Calculated properties

Compound & Symmetry & Case & Theory & Result \\
\hline
NiAgSiO$_{4}$ & #19 & - & r2SCAN meta-GGA & maximum site-projected spin moment 1.760 μ_B \\
Si$_{7}$C & #156 & [11$\bar{2}$0] axis strained by +1.6%, remaining dimensions unchanged & r2SCAN meta-GGA & DOS at E$_{F}$ 0.050 states/eV per atom \\
Al$_{2}$Ga$_{2}$AsP$_{3}$ & #42 & - & HSE06@PBE & computed minimum direct energy gap 2.298 eV \\
Y$_{2}$AsPSe$_{8}$ & #119 & - & vdW-DF-cx & computed band gap E$_{g}$ 0.00 eV \\